DFT results

r2SCAN+rVV10 gives monoclinic NaSbS$_{2}$ a density of 3.67 g/cm³, an energy above competing phases of -59 meV/atom and a cohesive energy of 3.33 eV/atom. Experiment gives NaSbS2 (β, NaCl type, high-temperature modification, Fm-3m) a density of 3.54 g/cm³ (directly measured, not X-ray density).